Calculated properties

crystal  system  functional  remark  result
Hf(NMe2)4 adsorbed on hydroxylated β-Ga2O3(010), with 5.8 terminal OH and 5.8 bridging OH per nm²  coverage 0.73 per nm², reacted: HfC8H26N4 (with H2 from the surface, on O)  HSE06-D3//r²SCAN+rVV10  not checked against measurements; other products may be lower  adsorption energy with surface reaction, referenced to the gas-phase molecule (exothermic negative) -3.10 eV
CH3NH2* → CH2NH2* + H* on the Al-terminated Al3Ti(110) surface  -  harmonic transition-state theory on optB88-vdW//rev-vdW-DF2  the same calculation in rev-vdW-DF2 missed its lab check on barriers  log10 k_fwd (s⁻¹) at 200 °C -4.2; log10 k_fwd (s⁻¹) at 300 °C -1.3; log10 k_fwd (s⁻¹) at 400 °C 0.7; log10 γ at 300 °C, γ = reaction probability per gas-surface collision -9.2
O interstitial in amorphous InGaZnO4  at a site where it rests at charge 0 as a peroxide ion, with O bonded to In at 2.16 Å, In at 2.40 Å, and O bonded to Ga at 1.86 Å, In at 2.24 Å  DFT-HSE06  a learned potential made the glass; not checked against measurements, and a related check on crystals missed; a single hole may be bound too weakly; one site in one model  effective correlation energy U_eff -0.62 eV
zinc-blende BAs  Fe at the B position, neutral, 1 unpaired electron, 1e20 defects/cm³  r²SCAN + T-matrix and Boltzmann transport  this method missed its lab check; leaves out scattering by the defect's spin or reorientation; rough, as its spin state depends on the k-points  lattice thermal conductivity at room temperature with a boundary scattering length of 20 nm 16.8 W/(m·K); lattice thermal conductivity at room temperature with a boundary scattering length of 100 nm 38.4 W/(m·K); lattice thermal conductivity at room temperature with a boundary scattering length of 1000 nm 59.6 W/(m·K)
substitutional S on Cu sites at the (112)[1-10] symmetric tilt grain boundary of θ-phase CuAl2  one solute atom per 0.83 nm²  RPBE  not checked against measurements; the solute relaxes over 1 Å off that site  minimum segregation energy over all sites, relative to a substitutional site in bulk CuAl2 (negative if bound) -0.90 eV
antiferrodistortive SrTiO3  Zr at the Ti position, charge 0, atom: Sr with 12 O at 2.63 to 2.92 Å, 3.4 Å from the defect  r²SCAN ΔSCF  such values missed their lab check, which had only other elements  binding-energy shift of the Sr 3d photoemission peak from its position in the defect-free material 0.06 eV; initial-state contribution to the Sr 3d core-level shift relative to the perfect crystal 0.07 eV; core-hole screening component of the strontium 3d XPS chemical shift vs. the defect-free crystal -0.01 eV
polar orthorhombic (Pca21) Hf0.5Zr0.5O2 with Ge on 6.25% of the cation sites and uncompensated vacancies on 1.56% of the O sites  stress-free, one quasi-random Hf15Zr15Ge2O63 cell  r²SCAN+rVV10  -  average Z*_Born(Ge) 3.63 e; average Z*_Born(Hf) 5.24 e; average Z*_Born(Zr) 5.33 e; average Z*_Born(O) -2.63 e
stepped Mo(321) slab with one Cu-for-Mo substitution in its topmost atomic plane  -  RPBE on rescaled rev-vdW-DF2 geometries  the same calculation in rev-vdW-DF2 missed its lab check on pure metals; run without spin, though it may be magnetic  substitution energy of Cu for Mo relative to bulk Cu and bulk Mo -0.27 eV; segregation energy ΔE_seg referenced to a like site 4.0 Å beneath the surface (negative values favour this site) -1.33 eV